First-principles data

Q: What does Eliashberg theory (on r2SCAN's linear response, with PBEsol's spin-orbit correction) give for LaMg2Sb2 [P-3m1, No. 164]?
A: The product λ⟨ω²⟩ of EPC constant and mean square phonon frequency in r2SCAN, with any SOC correction is 66 meV² and the Allen-Dynes logarithmic average frequency ω_ln (r2SCAN, any SOC correction included) is 9.2 meV.

Q: What does r2SCAN give for Sr2Pd [Pnma, No. 62]?
A: The product λ⟨ω²⟩ of EPC constant and mean square phonon frequency in r2SCAN, with any SOC correction is 13 meV² and the Allen-Dynes logarithmic average frequency ω_ln (r2SCAN, any SOC correction included) is 5.2 meV.

Q: What does r2SCAN give for Ca2Mg3In [R-3m]?
A: The product λ⟨ω²⟩ of EPC constant and mean square phonon frequency in r2SCAN, with any SOC correction is 97 meV² and the Allen-Dynes logarithmic average frequency ω_ln (r2SCAN, any SOC correction included) is 14.2 meV.

Q: What does Eliashberg theory (on r2SCAN's linear response, with PBEsol's spin-orbit correction) give for Hf3Se [Cmcm, No. 63]?
A: The product λ⟨ω²⟩ of EPC constant and mean square phonon frequency in r2SCAN, with any SOC correction is 73 meV² and the Allen-Dynes logarithmic average frequency ω_ln (r2SCAN, any SOC correction included) is 10.9 meV.

Task: estimate the Eliashberg theory (on r2SCAN's linear response, with PBEsol's spin-orbit correction) result for HfTe3 [P21/m].
Answer: product λ⟨ω²⟩ of EPC constant and mean square phonon frequency in r2SCAN, with any SOC correction 89 meV² and Allen-Dynes logarithmic average frequency ω_ln (r2SCAN, any SOC correction included) 9.9 meV

Task: estimate the Eliashberg theory (on r2SCAN's linear response, with PBEsol's spin-orbit correction) result for GeSiTe3 [P-31m, No. 162].
Answer: product λ⟨ω²⟩ of EPC constant and mean square phonon frequency in r2SCAN, with any SOC correction 133 meV² and Allen-Dynes logarithmic average frequency ω_ln (r2SCAN, any SOC correction included) 9.3 meV